Calculated properties

| compound | system | functional | remark | 0 K thermochemical limit for the reaction [eV] |
|---|---|---|---|---|
| the gas-phase dissociative ionization e⁻ + CF3CN → CF2CN + F⁺ + 2 e⁻ | parent molecule: trifluoroacetonitrile | CCSD(T)//ωB97X-D3(BJ) | - | 22.40 |
| the gas-phase ion-pair formation e⁻ + WHCl → WCl⁺ + H⁻ + e⁻ | - | PBE0-D3(BJ)//ωB97X-D3(BJ) | not checked against measurements | 10.28 |
| gas-phase dissociative electron attachment e⁻ + SiF(NHMe) → SiF⁻ + NHMe | - | B2GP-PLYP-D3(BJ)//ωB97X-D3(BJ) | not checked against measurements | 3.61 |
| the gas-phase ion-pair formation e⁻ + CrO2Br2 → CrO2Br⁺ + Br⁻ + e⁻ | - | ωB97M-V//ωB97X-D3(BJ) | not checked against measurements; a ground state's spin is unsure | 9.47 |
| reaction Ru(C2H4)(CO)3(g) + e⁻ → Ru(C2H4)(CO)2⁺(g) + CO(g) + 2e⁻ | - | r²SCAN-D4//ωB97X-D3(BJ) | not checked against measurements | 9.16 |
| dissociative ionization of gas-phase ScO(OH) by electron impact to give Sc(OH)⁺ + O + 2e⁻ | - | PBE0-D3(BJ)//ωB97X-D3(BJ) | not checked against measurements | 12.71 |
| ion-pair dissociation of gaseous PbO into Pb⁺ and O⁻ by electron impact | - | r²SCAN-D4//ωB97X-D3(BJ) | not checked against measurements | 9.72 |
| the gas-phase ion-pair formation e⁻ + TeH(tBu) → Te(tBu)⁺ + H⁻ + e⁻ | - | PBE0-D3(BJ)//ωB97X-D3(BJ) | not checked against measurements | 9.97 |
| the gas-phase dissociative electron attachment e⁻ + Rh(hfac)(cod) → Rh(cod) + hfac⁻ | cod: 1,5-cyclooctadiene, hfac: hexafluoroacetylacetonato | ωB97M-V//ωB97X-D3(BJ) | not checked against measurements | 0.70 |
| gas-phase dissociative electron attachment e⁻ + SnCl2(NHMe2) → SnCl2⁻ + HNMe2 | - | PBE0-D3(BJ)//ωB97X-D3(BJ) | not checked against measurements | -0.45 |
| gas-phase dissociative electron attachment e⁻ + SnMe3(vinyl) → SnMe3⁻ + C2H3 | - | ωB97M-V//ωB97X-D3(BJ) | not checked against measurements | 1.75 |
| electron-attachment-induced cleavage of vapor-phase HfCl2I into neutral HfClI and the atomic chlorine anion | - | CCSD(T)//ωB97X-D3(BJ) | not checked against measurements | 1.61 |